Computed values

AgGaO₈SSe (C2/m, #12), C2/m order with 100% unlike pairs by DFT (PBEsol) -> CBM effective mass 0.51 mₑ
NO₂SrTa (P4mm, #99) by hybrid DFT (HSE06) -> CBM effective mass 0.50 mₑ
SrCa3Po4 (Pm-3m) by vdW-DF-C09 -> CBM effective mass 0.30 mₑ
C₄H₄GaI₃N₂ (P1̄, #2), +0.8% biaxial strain in the (001) plane by rVV10 (remark: doubtful) -> CBM effective mass 4.75 mₑ
C₇Si₄Ti₃ (R3m, #160), +2.4% biaxial strain in the (0001) plane by DFT (PBEsol) (remark: doubtful) -> CBM effective mass 0.83 mₑ
Al₄Se₅Te (C2, #5) by DFT (r2SCAN) -> CBM effective mass 0.11 mₑ
Br₂CsCu (P4/nmm, #129) by hybrid DFT (HSE06) -> CBM effective mass 0.27 mₑ
Cl₆TiZn (R3̄, #148) by MS-B86bl -> CBM effective mass 1.52 mₑ